Relaxed structures from a DFT study of Si on P's site at the In core of the 30° Shockley partial in InP (F-43m)

They can include metastable forms and reference structures, such as a clean host or a free molecule. Learned potentials proposed many of the starting structures, and made any amorphous part.

The defect in the dipole's cell (In288P287Si, charge +2, net moment 1 μB), relaxed in r2SCAN:
576
Lattice="22.3452 -20.4671 0.9988 21.172 20.4671 -0.9253 0 0 16.707" pbc="T T T"
P 13.006 9.778 -0.395
P 27.51 9.79 -0.252
In 15.43 10.628 -0.274
In 29.906 10.648 -0.34
P 15.46 13.196 -0.259
P 17.894 6.39 -0.218
P 25.142 6.378 -0.18
In 20.311 7.23 -0.18
In 27.538 7.24 -0.24
P 20.282 9.786 -0.205
In 22.694 10.632 -0.2
P 22.696 13.188 -0.169
In 17.885 14.041 -0.182
In 25.101 14.04 -0.203
P 22.811 2.969 -0.087
In 17.968 3.838 -0.141
In 25.21 3.824 -0.107
P 17.954 16.606 -0.098
P 25.126 16.594 -0.125
In 20.383 17.471 -0.073
In 15.862 0.443 0.044
P 13.523 -0.478 0.143
P 20.547 -0.426 0.06
In 22.952 0.417 0.059
In 30.249 0.466 0.054
P 18.3 -3.824 0.211
P 25.59 -3.833 0.222
In 20.708 -2.978 0.183
In 13.55 -3.031 0.293
In 28.011 -2.986 0.281
P 30.525 -7.245 0.409
P 32.97 -3.789 0.399
In 11.176 -6.559 0.478
In 32.948 -6.368 0.497
P 11.226 -4.046 0.49
P 8.738 -7.28 0.617
In 6.345 -3.005 0.732
In 35.405 -2.994 0.801
P 6.388 -0.443 0.866
In 4.055 0.47 0.982
P 35.739 -0.427 1.121
P 42.929 -0.434 1.078
In 40.538 0.434 1.133
P 4.405 3.002 1.235
In 6.859 3.829 1.301
P 6.919 6.384 1.422
In 35.997 3.967 1.458
P 35.992 6.494 1.532
P 9.972 -0.636 1.628
In 9.359 7.194 1.623
In 33.576 0.686 1.69
P 11.892 2.92 1.721
P 33.597 3.187 1.687
In 31.144 7.294 1.712
P 31.135 9.835 1.732
In 11.793 10.649 1.676
P 14.245 6.379 1.773
P 28.759 6.408 1.842
P 16.65 9.789 1.825
In 26.305 10.637 1.843
In 14.303 3.822 1.853
In 28.801 3.857 1.901
P 21.524 6.38 1.916
In 16.666 7.229 1.859
In 23.931 7.229 1.907
P 23.901 9.784 1.886
In 19.07 10.633 1.881
P 19.088 13.194 1.908
P 26.302 13.19 1.871
In 21.504 14.046 1.926
P 19.185 2.978 1.968
P 26.425 2.967 1.984
In 21.595 3.825 1.989
P 21.561 16.605 2.01
In 23.974 17.471 1.988
P 24.2 -0.437 2.144
In 12.243 0.41 2.145
In 26.603 0.413 2.127
In 21.943 -16.613 2.229
P 16.953 -0.423 2.194
Si 31.419 -0.449 2.209
In 19.354 0.43 2.152
P 19.527 -17.476 2.265
P 22.005 -14.057 2.323
In 24.424 -13.209 2.335
In 22.003 -6.382 2.345
P 21.938 -3.828 2.275
In 17.106 -2.975 2.304
In 24.351 -2.989 2.291
In 17.231 -13.154 2.376
P 24.442 -10.652 2.372
P 17.212 -10.611 2.415
In 19.623 -9.773 2.369
In 26.864 -9.814 2.423
P 26.853 -7.256 2.397
P 19.59 -7.223 2.357
In 14.754 -6.395 2.443
P 29.257 -3.859 2.386
P 14.711 -3.841 2.408
In 29.273 -6.413 2.477
In 9.961 -3.099 2.473
In 31.69 -2.982 2.457
P 31.724 -10.698 2.572
In 12.375 -9.804 2.557
P 12.358 -7.259 2.603
P 34.158 -7.241 2.618
In 7.531 -6.432 2.712
In 36.587 -6.414 2.819
P 7.557 -3.883 2.77
In 7.82 0.429 2.797
P 36.64 -3.84 2.894
In 39.087 -3.011 2.991
P 2.96 -0.436 3.086
In 0.573 0.439 3.136
P 39.306 -0.448 3.204
In 36.951 0.474 3.244
P 8.134 2.927 3.374
P 37.11 3.018 3.53
In 34.779 7.289 3.644
In 10.593 3.719 3.749
P 10.584 6.302 3.735
In 32.319 3.96 3.782
P 32.361 6.488 3.794
In 13.001 7.202 3.843
P 13.005 9.776 3.784
In 29.923 10.664 3.83
In 27.545 7.253 3.933
P 27.522 9.804 3.923
In 15.427 10.632 3.903
P 15.451 13.201 3.918
P 15.528 2.97 3.978
P 29.98 3.033 4.02
In 17.953 3.819 4.039
P 17.887 6.377 3.959
P 25.15 6.383 3.994
In 20.304 7.225 3.997
P 20.284 9.784 3.97
In 22.696 10.637 3.976
P 22.712 13.196 4.005
In 17.878 14.039 3.996
In 25.12 14.057 3.972
P 25.186 16.618 4.049
P 22.818 2.972 4.085
In 25.214 3.829 4.062
P 17.937 16.603 4.079
In 20.363 17.463 4.104
P 20.594 -0.432 4.226
In 15.663 0.426 4.244
In 22.989 0.422 4.219
In 30.127 0.483 4.195
P 23.126 -17.473 4.316
In 25.551 -16.613 4.329
P 27.768 -0.443 4.267
In 18.353 -16.597 4.367
P 25.624 -14.058 4.428
In 20.81 -13.192 4.417
P 23.212 -7.235 4.442
In 18.382 -6.385 4.449
P 18.323 -3.834 4.385
P 25.578 -3.839 4.398
In 20.725 -2.984 4.358
In 28.001 -2.998 4.434
P 13.223 -0.433 4.37
P 18.396 -14.043 4.456
In 28.051 -13.218 4.501
P 28.084 -10.657 4.523
P 20.817 -10.636 4.457
In 16.005 -9.785 4.516
In 23.233 -9.792 4.457
P 15.977 -7.238 4.514
In 25.631 -6.398 4.473
In 13.477 -2.982 4.474
P 13.602 -10.644 4.611
In 30.512 -9.821 4.642
P 30.521 -7.248 4.586
P 32.97 -3.807 4.6
In 11.113 -6.35 4.665
In 32.946 -6.384 4.694
P 11.058 -3.762 4.683
P 8.733 -7.254 4.792
In 6.432 -2.997 4.899
In 35.404 -3.021 4.986
P 6.729 -0.438 4.989
In 4.285 0.428 5.123
P 35.682 -0.441 5.312
P 42.859 -0.442 5.263
In 40.479 0.44 5.321
P 4.442 2.981 5.4
In 6.883 3.812 5.458
In 35.974 3.931 5.645
P 6.93 6.374 5.585
P 35.974 6.464 5.724
In 33.495 0.657 5.79
In 9.363 7.193 5.793
P 11.843 2.885 5.928
P 33.554 3.147 5.867
In 31.138 7.298 5.895
P 31.133 9.838 5.907
In 11.796 10.644 5.858
In 14.275 3.791 6.041
P 14.231 6.355 5.954
P 28.748 6.428 6.029
In 16.656 7.215 6.034
P 16.647 9.779 5.997
In 26.303 10.632 6.018
P 19.191 2.977 6.14
In 28.774 3.884 6.094
P 21.525 6.379 6.09
In 23.932 7.227 6.08
P 23.899 9.781 6.061
In 19.068 10.627 6.055
P 19.091 13.189 6.078
P 26.296 13.183 6.053
In 21.507 14.045 6.097
In 23.981 17.48 6.144
P 26.408 2.973 6.167
In 21.599 3.825 6.162
P 21.568 16.605 6.173
P 16.973 -0.433 6.29
P 24.162 -0.442 6.339
P 31.348 -0.447 6.346
In 19.367 0.428 6.284
In 26.549 0.421 6.325
P 19.514 -17.474 6.447
In 21.932 -16.608 6.41
P 22 -14.053 6.501
In 24.418 -13.198 6.513
P 24.443 -10.642 6.548
P 19.583 -7.229 6.543
In 21.996 -6.389 6.526
P 14.711 -3.851 6.533
P 21.931 -3.834 6.461
In 17.105 -2.984 6.459
In 24.343 -2.994 6.47
In 17.215 -13.171 6.558
P 17.203 -10.624 6.602
In 19.616 -9.782 6.551
In 26.866 -9.805 6.603
P 26.859 -7.244 6.574
In 14.759 -6.402 6.6
P 29.243 -3.837 6.563
In 31.671 -3.003 6.631
In 12.106 0.402 6.566
P 31.727 -10.699 6.747
In 12.374 -9.81 6.691
P 12.36 -7.267 6.691
In 29.282 -6.405 6.654
P 34.163 -7.248 6.807
In 7.525 -6.447 6.9
In 9.926 -3.098 6.912
In 36.588 -6.409 7.003
P 7.527 -3.902 6.99
P 36.636 -3.833 7.088
In 39.084 -3.006 7.173
P 2.99 -0.425 7.174
In 7.68 0.446 7.222
In 0.597 0.44 7.25
P 39.258 -0.441 7.393
In 36.887 0.475 7.472
P 8.091 2.963 7.575
P 9.931 -0.627 7.738
P 37.093 3.016 7.722
In 34.766 7.309 7.828
In 10.562 3.738 7.945
P 10.575 6.316 7.914
In 32.323 3.941 7.989
P 32.357 6.476 7.969
In 12.998 7.202 8.022
P 13.009 9.775 7.963
In 29.906 10.647 8.007
P 17.895 6.389 8.134
In 27.531 7.249 8.123
P 20.283 9.785 8.147
P 27.507 9.797 8.104
In 15.432 10.627 8.077
P 15.463 13.196 8.09
In 25.102 14.04 8.149
P 15.558 2.974 8.151
P 29.983 3.011 8.178
In 17.969 3.837 8.211
In 25.201 3.828 8.249
P 25.137 6.381 8.175
In 20.311 7.229 8.172
In 22.695 10.631 8.153
P 22.697 13.188 8.182
In 17.889 14.039 8.168
P 17.959 16.603 8.246
P 25.127 16.594 8.226
P 22.805 2.969 8.267
In 20.387 17.471 8.275
P 20.538 -0.429 8.411
P 27.774 -0.448 8.423
In 15.863 0.442 8.397
In 22.94 0.417 8.407
In 30.134 0.475 8.391
P 23.137 -17.474 8.48
In 18.339 -16.602 8.549
In 25.563 -16.614 8.487
In 20.705 -2.981 8.535
P 13.524 -0.478 8.496
P 25.63 -14.058 8.593
P 18.392 -14.049 8.635
In 20.806 -13.196 8.597
P 20.818 -10.641 8.634
In 23.233 -9.795 8.636
P 23.214 -7.239 8.619
In 18.366 -6.381 8.628
P 18.298 -3.827 8.564
P 25.573 -3.842 8.576
In 13.55 -3.031 8.646
In 27.989 -3.001 8.625
In 28.06 -13.228 8.668
P 28.088 -10.662 8.697
In 15.989 -9.779 8.695
P 15.956 -7.227 8.695
In 25.631 -6.401 8.651
P 13.575 -10.611 8.79
In 30.515 -9.82 8.817
P 30.523 -7.243 8.764
In 11.175 -6.56 8.831
P 11.226 -4.047 8.844
P 32.968 -3.772 8.774
In 32.944 -6.364 8.864
P 8.738 -7.281 8.967
In 6.345 -3.005 9.084
In 35.41 -2.972 9.178
P 6.389 -0.443 9.216
In 4.058 0.47 9.33
P 42.928 -0.434 9.418
P 35.622 -0.408 9.539
In 40.535 0.434 9.466
P 4.407 3.003 9.586
In 6.861 3.83 9.654
In 35.953 3.928 9.839
P 6.921 6.386 9.775
P 35.975 6.463 9.894
P 9.973 -0.635 9.982
In 9.36 7.195 9.977
In 11.795 10.65 10.031
P 11.893 2.919 10.075
P 33.54 3.159 10.071
P 14.247 6.375 10.126
In 31.133 7.306 10.066
P 31.13 9.844 10.083
In 14.305 3.819 10.206
P 28.754 6.406 10.2
In 16.668 7.226 10.212
P 16.653 9.787 10.176
P 23.9 9.785 10.241
In 19.073 10.631 10.233
In 26.303 10.642 10.2
P 26.301 13.194 10.226
P 19.184 2.978 10.323
P 26.415 2.972 10.343
In 21.592 3.826 10.346
In 28.793 3.856 10.283
P 21.522 6.38 10.27
In 23.929 7.23 10.264
P 19.091 13.192 10.259
In 21.506 14.045 10.278
In 23.976 17.471 10.339
P 21.564 16.605 10.359
P 31.302 -0.456 10.492
P 16.952 -0.424 10.548
P 24.168 -0.443 10.5
In 12.244 0.409 10.498
In 19.352 0.43 10.507
In 26.555 0.42 10.491
In 33.534 0.68 10.507
P 19.525 -17.479 10.615
In 21.941 -16.612 10.579
P 21.929 -3.834 10.629
In 24.34 -2.994 10.648
P 22.005 -14.057 10.675
In 17.213 -13.17 10.734
In 24.424 -13.208 10.688
P 24.444 -10.649 10.725
In 19.615 -9.782 10.724
P 19.585 -7.23 10.712
In 21.997 -6.388 10.7
P 29.234 -3.843 10.745
In 17.105 -2.976 10.657
P 17.204 -10.624 10.77
In 26.866 -9.81 10.777
P 26.856 -7.249 10.752
In 14.754 -6.395 10.797
In 29.278 -6.41 10.834
P 14.711 -3.841 10.761
In 9.96 -3.099 10.826
In 31.656 -2.996 10.809
P 31.726 -10.696 10.926
In 12.373 -9.803 10.912
P 12.357 -7.258 10.956
P 34.164 -7.238 10.975
In 7.531 -6.432 11.064
P 7.557 -3.882 11.123
In 7.819 0.429 11.15
In 36.597 -6.418 11.17
P 36.66 -3.848 11.244
In 39.107 -3.016 11.342
P 2.965 -0.436 11.433
P 39.354 -0.459 11.545
In 0.58 0.44 11.476
In 36.993 0.424 11.598
P 8.134 2.927 11.727
P 37.114 2.986 11.883
In 34.775 7.293 12.001
In 10.593 3.718 12.102
P 10.584 6.302 12.088
P 13.008 9.772 12.135
In 32.337 4.01 12.171
P 32.347 6.527 12.151
In 13.002 7.198 12.196
In 29.92 10.669 12.184
P 15.528 2.969 12.333
P 17.887 6.377 12.314
In 27.543 7.254 12.291
P 20.283 9.785 12.325
P 27.52 9.805 12.277
In 15.431 10.626 12.255
In 22.696 10.638 12.331
P 15.458 13.194 12.269
In 17.883 14.034 12.349
In 25.119 14.059 12.328
P 22.815 2.973 12.442
P 30.014 2.989 12.355
In 17.952 3.819 12.394
In 25.211 3.83 12.427
P 25.148 6.384 12.35
In 20.304 7.226 12.352
P 22.71 13.198 12.359
P 17.947 16.596 12.433
P 25.184 16.62 12.403
In 20.37 17.461 12.457
P 27.735 -0.455 12.607
P 20.589 -0.433 12.584
In 15.664 0.426 12.599
In 22.982 0.423 12.586
In 30.095 0.427 12.575
P 23.129 -17.472 12.664
In 18.343 -16.604 12.716
In 25.554 -16.611 12.68
P 18.322 -3.834 12.739
In 20.723 -2.984 12.714
P 13.223 -0.433 12.724
P 25.628 -14.055 12.78
P 18.395 -14.049 12.808
In 20.808 -13.195 12.77
P 20.815 -10.639 12.81
In 23.232 -9.795 12.81
P 23.21 -7.238 12.795
In 18.381 -6.386 12.803
In 25.629 -6.403 12.83
P 25.567 -3.845 12.754
In 13.477 -2.982 12.828
In 27.984 -3.004 12.811
In 28.054 -13.214 12.854
P 28.089 -10.651 12.876
In 16.005 -9.784 12.87
P 15.977 -7.237 12.868
P 30.528 -7.236 12.94
P 32.982 -3.76 12.939
P 13.602 -10.64 12.965
In 30.517 -9.812 12.995
In 32.949 -6.354 13.037
In 11.112 -6.348 13.018
P 11.057 -3.761 13.037
P 8.732 -7.249 13.145
In 6.431 -2.998 13.253
In 35.443 -3.007 13.335
P 6.727 -0.438 13.343
In 4.281 0.428 13.476
P 42.89 -0.445 13.61
P 35.795 -0.46 13.692
In 40.519 0.441 13.662
In 33.547 0.666 13.687
P 4.441 2.982 13.753
In 6.882 3.812 13.811
P 6.93 6.374 13.937
In 35.973 3.931 13.985
P 35.982 6.467 14.072
In 9.363 7.194 14.145
P 33.572 3.136 14.21
In 11.796 10.647 14.202
P 11.842 2.885 14.282
P 14.231 6.355 14.308
In 31.131 7.315 14.258
P 31.129 9.851 14.264
In 14.274 3.791 14.395
In 28.798 3.857 14.431
P 21.525 6.38 14.445
P 28.754 6.409 14.372
In 16.656 7.215 14.389
In 23.932 7.228 14.437
P 16.647 9.778 14.353
P 23.899 9.782 14.416
In 19.068 10.627 14.41
In 26.303 10.633 14.373
P 19.09 13.189 14.437
P 26.295 13.184 14.407
P 19.191 2.979 14.496
P 26.42 2.97 14.519
In 21.599 3.826 14.519
In 21.506 14.046 14.453
P 21.567 16.606 14.531
In 23.979 17.481 14.501
P 16.973 -0.432 14.646
P 31.444 -0.392 14.624
In 19.367 0.429 14.643
P 24.174 -0.44 14.696
In 26.566 0.419 14.7
P 19.524 -17.472 14.792
In 21.938 -16.605 14.758
P 21.933 -3.832 14.816
In 17.105 -2.982 14.814
In 24.345 -2.992 14.832
P 22.005 -14.05 14.852
In 17.219 -13.168 14.909
In 24.422 -13.194 14.866
P 24.448 -10.638 14.901
In 19.618 -9.779 14.904
P 19.585 -7.227 14.896
P 26.867 -7.237 14.928
In 21.998 -6.387 14.881
P 14.712 -3.849 14.887
P 29.261 -3.823 14.918
In 12.105 0.402 14.919
P 17.207 -10.62 14.954
In 12.374 -9.805 15.044
In 26.871 -9.8 14.957
P 12.36 -7.263 15.044
In 14.76 -6.4 14.954
In 29.29 -6.392 15.011
In 31.682 -2.944 14.972
P 31.727 -10.698 15.099
P 34.166 -7.245 15.143
In 7.525 -6.447 15.255
P 7.526 -3.901 15.344
In 9.925 -3.098 15.266
In 36.594 -6.419 15.352
P 36.654 -3.848 15.435
In 39.096 -3.007 15.525
P 2.991 -0.424 15.532
In 0.597 0.44 15.612
In 7.677 0.446 15.577
P 39.33 -0.447 15.739
In 36.979 0.489 15.794
P 8.088 2.963 15.929
P 9.93 -0.626 16.092
P 37.12 3.029 16.057
In 34.77 7.317 16.17
In 10.56 3.738 16.298
In 32.34 3.943 16.314
P 10.574 6.316 16.266
P 32.365 6.48 16.316
In 12.996 7.205 16.373
P 15.557 2.975 16.506
P 30.003 3.006 16.516
P 23.136 -17.473 16.835
In 25.563 -16.614 16.841
P 27.844 -0.431 16.764
In 18.359 -16.593 16.895
P 25.63 -14.058 16.947
In 20.815 -13.19 16.948
P 18.403 -14.041 16.985
In 28.06 -13.228 17.021
P 20.824 -10.635 16.987
In 15.992 -9.774 17.046
In 23.239 -9.79 16.989
P 15.959 -7.223 17.048
P 23.22 -7.233 16.972
In 18.369 -6.378 16.981
In 25.638 -6.392 17.005
P 28.088 -10.663 17.05
P 13.578 -10.605 17.14
In 30.515 -9.82 17.168
